DFT results

InGaZnO4 in a low-density amorphous state at 5.53 g/cm³, Zn atom (bonded to 4 O and 1 H; to 5 O without the defect; 1.77 Å from the defect) at an O vacancy holding one H (charge +1; as H on metal; the missing O was bonded to 1 In, 1 Ga and 1 Zn; nearest metals Ga at 1.7 Å, Zn at 2.0 Å, In at 2.3 Å, Ga at 2.8 Å and Ga at 3.3 Å)
functional: LAK on r²SCAN geometries
remark: such values missed their lab check; a learned potential made the glass; includes a lasting rearrangement of the glass
zinc-67 quadrupolar coupling C_Q: 18.2 MHz

amorphous In-Zn oxide (In:Zn = 1:3), Zn atom (bonded to 4 O at 1.96 to 2.04 Å), defect-free, quenched sample 3
functional: r²SCAN with semicore states
remark: such values missed their lab check; a learned potential made the glass
zinc-67 quadrupolar coupling C_Q: 16.8 MHz

amorphous In-Zn oxide (In:Zn = 1:1), Zn atom (bonded to 4 O at 1.90 to 2.13 Å), defect-free, quenched sample 3
functional: r2SCAN
remark: such values missed their lab check; a learned potential made the glass
zinc-67 quadrupolar coupling C_Q: 24.2 MHz
electric field gradient asymmetry parameter: 0.68

amorphous In-Ga-Zn oxide (In:Ga:Zn = 1:1:2), Zn atom (neighbours O at 1.97, 1.98 and 2.17 Å; H at 1.53 Å; nearest metal Zn at 2.83 Å; 1.53 Å from the defect) at interstitial H (charge -1; as H on metal; nearest metals Zn at 1.5 Å, In at 2.0 Å, In at 3.3 Å, Zn at 3.6 Å and In at 3.7 Å)
functional: r2SCAN
remark: such values missed their lab check; a learned potential made the glass; usually not the lowest form at this charge; includes a lasting rearrangement of the glass
zinc-67 quadrupolar coupling C_Q: -35.3 MHz
electric field gradient asymmetry parameter: 0.81